Simulation summary

Crystal; Space group; System; Theory; Remark; ΔH_f [eV per atom]; experimental value
hafnium orthosilicate; Cmmm, orthorhombic; -; r2SCAN meta-GGA; -; -3.13; HfSiO4 (hafnon (zircon structure), I41/amd): formation enthalpy -2050.6 kJ/mol (298 K, drop solution calorimetry)
rock-salt HfC; Fm-3m; -; GGA-PBEsol; -; -1.00; formation enthalpy -218.8 kJ/mol (cubic, 298 K)
Fe₂CoPt₃Ni₂; Pmmm, orthorhombic; -; MACE-MPA-0 (machine-learned potential); -; -0.18; -
HgMnGaF6; P321; -; PBE+U; -; -2.46; -
AsNbS₄; -; two-dimensional structure; PET-OMat-S (machine-learned potential); -; -0.36; -
Ru₃Co₂Ni; P3̄m1, trigonal; -; SevenNet-0 (machine-learned potential); -; 0.17; -
lithium calcium hexafluoroaluminate; P3̄1m, trigonal; -; vdW-DF2; doubtful: it includes the strain energy of another functional's geometry; -3.63; -
ordered PbTi₀.₅Zr₀.₅O₃; P4mm, tetragonal; -; GGA-PBEsol; -; -2.48; -
KAg₂NbS₄; I4̄2m, tetragonal; -; PET-OMAD-S (machine-learned potential); doubtful: it relaxed to a cell whose proportions differ from the given one's by over 8%; -0.68; -
PbHgS₂; P3m1, trigonal; -; GGA-PBEsol; -; -0.24; -
cubic double perovskite ScPb₂TaO₆; -; -; GGA-PBE; -; -2.34; -
Ta₃W₂N₅; Amm2, orthorhombic; -; rSCAN; doubtful: it includes the strain energy of another functional's geometry; -0.91; -
CoRu; Pmm2, orthorhombic; -; MACE-MPA-0 (machine-learned potential); -; 0.17; -
Ag₂BiGaO₄; P3̄m1, trigonal; -; GGA-PBEsol; -; -0.90; -
Bi₂Te₂S; R3m, rhombohedral; -; MACE-MPA-0+D3(BJ) (machine-learned potential); -; -0.30; -
B₃NPAs; P3m1, trigonal; -; SevenNet-l3i5 (machine-learned potential); -; -0.08; -